Simulation summary

amorphous InGaZnO4 (cooled at 270 K/ps), In atom (bonded to 5 O; 3.69 Å from the defect) at interstitial H (charge +1; as a hydroxyl; nearest metals Zn at 2.3 Å, In at 2.5 Å, Zn at 2.8 Å, In at 2.9 Å and Zn at 3.1 Å) by r2SCAN meta-GGA (remark: not checked against measurements; a learned potential made the glass; without the cell's charged background, about 0.2 eV higher per unit of positive charge; with the core hole its sign may differ) => ΔEB(In 1s, initial state) with respect to the pristine-film In average 0.22 eV, change in the atom's initial-state In 1s binding energy on introducing the defect 0.07 eV
amorphous In-Ga-Zn oxide (In:Ga:Zn = 5:1:3), In atom (bonded to 6 O; 2.71 Å from the defect) at interstitial H (charge +1; as a hydroxyl; nearest metals In at 2.5 Å, In at 2.6 Å, In at 2.7 Å, In at 2.7 Å and In at 3.0 Å) by r2SCAN meta-GGA (remark: not checked against measurements; a learned potential made the glass; without the cell's charged background, about 0.2 eV higher per unit of positive charge; with the core hole its sign may differ) => ΔEB(In 1s, initial state) with respect to the pristine-film In average 0.22 eV, change in the atom's initial-state In 1s binding energy on introducing the defect 0.18 eV
amorphous In-Ga-Zn oxide (In:Ga:Zn = 4:2:3), In atom (bonded to 5 O and 1 H; to 5 O without the defect; 2.12 Å from the defect) at interstitial H (charge -1; as H on metal; nearest metals In at 1.9 Å, In at 2.1 Å, In at 3.0 Å, Zn at 3.3 Å and Ga at 3.6 Å) by r2SCAN meta-GGA (remark: not checked against measurements; a learned potential made the glass; usually not the lowest form at this charge; without the cell's charged background, about 0.2 eV higher per unit of positive charge; with the core hole its sign may differ) => ΔEB(In 1s, initial state) with respect to the pristine-film In average -0.43 eV, change in the atom's initial-state In 1s binding energy on introducing the defect -0.11 eV
amorphous mixed oxide of indium, gallium and zinc in the atomic proportions 2:1:2, In atom (bonded to 6 O; to 5 O without the defect; 2.93 Å from the defect) at an O vacancy (charge +2; the missing O was bonded to 2 In and 2 Zn; nearest metals Zn at 1.8 Å, In at 2.3 Å, Zn at 2.9 Å, In at 2.9 Å and Zn at 3.2 Å) by r2SCAN meta-GGA (remark: not checked against measurements; a learned potential made the glass; without the cell's charged background, about 0.2 eV higher per unit of positive charge; with the core hole its sign may differ) => ΔEB(In 1s, initial state) with respect to the pristine-film In average 0.23 eV, change in the atom's initial-state In 1s binding energy on introducing the defect -0.11 eV
amorphous In-Ga-Zn oxide (In:Ga:Zn = 2:1:1), In atom (bonded to 5 O; 2.95 Å from the defect) at an O vacancy holding two H (charge +2; as one H on metal and a hydroxyl; the missing O was bonded to 4 In; nearest metals In at 2.0 Å, In at 2.3 Å, In at 2.4 Å, In at 2.7 Å and In at 3.6 Å) by r2SCAN meta-GGA (remark: not checked against measurements; a learned potential made the glass; without the cell's charged background, about 0.2 eV higher per unit of positive charge; with the core hole its sign may differ) => ΔEB(In 1s, initial state) with respect to the pristine-film In average 0.14 eV, change in the atom's initial-state In 1s binding energy on introducing the defect 0.17 eV
amorphous mixed oxide of indium, gallium and zinc in the atomic proportions 3:1:2, In atom (bonded to 6 O; 3.69 Å from the defect) at interstitial H (charge -1; as H on metal; nearest metals In at 1.7 Å, In at 3.1 Å, In at 3.3 Å, Ga at 3.6 Å and Zn at 3.7 Å) by r2SCAN meta-GGA (remark: not checked against measurements; a learned potential made the glass; usually not the lowest form at this charge; without the cell's charged background, about 0.2 eV higher per unit of positive charge; with the core hole its sign may differ) => ΔEB(In 1s, initial state) with respect to the pristine-film In average -0.36 eV, change in the atom's initial-state In 1s binding energy on introducing the defect 0.06 eV
amorphous mixed oxide of indium, gallium and zinc in the atomic proportions 2:1:3, In atom (bonded to 5 O; 3.41 Å from the defect) at interstitial H (charge -1; as H on metal; nearest metals Ga at 1.7 Å, Zn at 2.0 Å, Zn at 2.4 Å, Zn at 2.8 Å and Zn at 3.2 Å) by r2SCAN meta-GGA (remark: not checked against measurements; a learned potential made the glass; usually not the lowest form at this charge; without the cell's charged background, about 0.2 eV higher per unit of positive charge; with the core hole its sign may differ) => ΔEB(In 1s, initial state) with respect to the pristine-film In average -0.48 eV, change in the atom's initial-state In 1s binding energy on introducing the defect 0.13 eV
amorphous In-Ga-Zn oxide (In:Ga:Zn = 4:1:1), In atom (bonded to 5 O; 3.73 Å from the defect) at an O vacancy holding one H (charge +1; as H on metal; the missing O was bonded to 2 In and 2 Ga; nearest metals Ga at 1.8 Å, Ga at 2.0 Å, In at 2.3 Å, In at 2.4 Å and Ga at 3.4 Å) by r2SCAN meta-GGA (remark: not checked against measurements; a learned potential made the glass; without the cell's charged background, about 0.2 eV higher per unit of positive charge; with the core hole its sign may differ) => ΔEB(In 1s, initial state) with respect to the pristine-film In average 0.01 eV, change in the atom's initial-state In 1s binding energy on introducing the defect 0.04 eV
amorphous mixed oxide of indium, gallium and zinc in the atomic proportions 10:1:1, In atom (neighbours O at 2.09, 2.13, 2.15, 2.23 and 2.27 Å; H at 1.98 Å; nearest metal In at 3.12 Å; 1.98 Å from the defect) at interstitial H (charge -1; as H on metal; nearest metals In at 2.0 Å, In at 2.0 Å, In at 2.5 Å, In at 3.0 Å and Zn at 3.1 Å) by r2SCAN meta-GGA (remark: not checked against measurements; a learned potential made the glass; usually not the lowest form at this charge; without the cell's charged background, about 0.2 eV higher per unit of positive charge; with the core hole its sign may differ) => ΔEB(In 1s, initial state) with respect to the pristine-film In average -0.26 eV, change in the atom's initial-state In 1s binding energy on introducing the defect -0.04 eV
amorphous In-Zn oxide (In:Zn = 1:5), In atom (bonded to 5 O; 3.39 Å from the defect) at an O vacancy holding one H (charge +1; as H on metal; the missing O was bonded to 3 In; nearest metals In at 2.1 Å, In at 2.2 Å, In at 2.9 Å, In at 3.5 Å and Zn at 3.6 Å) by r2SCAN meta-GGA (remark: not checked against measurements; a learned potential made the glass; without the cell's charged background, about 0.2 eV higher per unit of positive charge; with the core hole its sign may differ) => ΔEB(In 1s, initial state) with respect to the pristine-film In average -0.07 eV, change in the atom's initial-state In 1s binding energy on introducing the defect 0.01 eV
amorphous In-Ga-Zn oxide (In:Ga:Zn = 5:1:6), In atom (bonded to 6 O; 3.06 Å from the defect) at interstitial H (charge -1; as a hydroxyl; nearest metals Zn at 2.3 Å, Zn at 2.4 Å, In at 2.7 Å, In at 2.7 Å and In at 3.1 Å) by r2SCAN meta-GGA (remark: not checked against measurements; a learned potential made the glass; metals trap two of the electrons, and in HSE06 such forms are almost never as stable as charge +1; includes a lasting rearrangement of the glass; without the cell's charged background, about 0.2 eV higher per unit of positive charge; with the core hole its sign may differ) => ΔEB(In 1s, initial state) with respect to the pristine-film In average 0.14 eV, change in the atom's initial-state In 1s binding energy on introducing the defect -0.11 eV
amorphous In-Zn mixed oxide with a molar In-to-Zn ratio of 1:1, In atom (bonded to 5 O; to 4 O without the defect; 3.92 Å from the defect) at an O vacancy (charge 0; the missing O was bonded to 2 In and 1 Zn; nearest metals In at 1.7 Å, Zn at 2.0 Å, In at 2.2 Å, In at 3.1 Å and Zn at 3.8 Å) by r2SCAN meta-GGA (remark: not checked against measurements; a learned potential made the glass; with the core hole its sign may differ) => ΔEB(In 1s, initial state) with respect to the pristine-film In average 0.22 eV, change in the atom's initial-state In 1s binding energy on introducing the defect -0.11 eV
amorphous In₂O₃, In atom (bonded to 5 O; to 6 O without the defect; 2.59 Å from the defect) at an O vacancy (charge +2; the missing O was bonded to 4 In; nearest metals In at 2.3 Å, In at 2.5 Å, In at 2.5 Å, In at 2.6 Å and In at 3.1 Å) by r2SCAN meta-GGA (remark: not checked against measurements; a learned potential made the glass; without the cell's charged background, about 0.2 eV higher per unit of positive charge; with the core hole its sign may differ) => ΔEB(In 1s, initial state) with respect to the pristine-film In average 0.20 eV, change in the atom's initial-state In 1s binding energy on introducing the defect 0.18 eV
amorphous In-Ga mixed oxide with a molar In-to-Ga ratio of 1:1, In atom (with a share of the trapped electrons; neighbours O at 2.11 and 2.18 Å; nearest metal In at 2.83 Å; 1.76 Å from the defect) at an O vacancy holding one H (charge -1; as H on metal; the missing O was bonded to 2 In and 1 Ga; nearest metals In at 1.8 Å, In at 2.1 Å, Ga at 2.1 Å, In at 3.7 Å and Ga at 3.7 Å) by r2SCAN meta-GGA (remark: not checked against measurements; a learned potential made the glass; metals trap two of the electrons, and in HSE06 such forms are almost never as stable as charge +1; without the cell's charged background, about 0.2 eV higher per unit of positive charge; with the core hole its sign may differ) => ΔEB(In 1s, initial state) with respect to the pristine-film In average 0.35 eV, change in the atom's initial-state In 1s binding energy on introducing the defect 0.85 eV
amorphous In-Ga-Zn oxide (In:Ga:Zn = 1:1:2), In atom (bonded to 4 O and 1 H; to 4 O without the defect; 1.90 Å from the defect) at interstitial H (charge -1; as H on metal; nearest metals Zn at 1.7 Å, In at 1.9 Å, Ga at 2.9 Å, Zn at 3.4 Å and Zn at 3.5 Å) by r2SCAN meta-GGA (remark: not checked against measurements; a learned potential made the glass; usually not the lowest form at this charge; without the cell's charged background, about 0.2 eV higher per unit of positive charge; with the core hole its sign may differ) => ΔEB(In 1s, initial state) with respect to the pristine-film In average 0.39 eV, change in the atom's initial-state In 1s binding energy on introducing the defect -0.08 eV
amorphous In-Ga mixed oxide with a molar In-to-Ga ratio of 3:1, In atom (bonded to 5 O; 3.40 Å from the defect) at an O vacancy holding one H (charge +1; as H on metal; the missing O was bonded to 1 In and 2 Ga; nearest metals Ga at 1.8 Å, Ga at 2.2 Å, In at 2.3 Å, In at 3.2 Å and Ga at 3.2 Å) by r2SCAN meta-GGA (remark: not checked against measurements; a learned potential made the glass; without the cell's charged background, about 0.2 eV higher per unit of positive charge; with the core hole its sign may differ) => ΔEB(In 1s, initial state) with respect to the pristine-film In average -0.34 eV, change in the atom's initial-state In 1s binding energy on introducing the defect 0.02 eV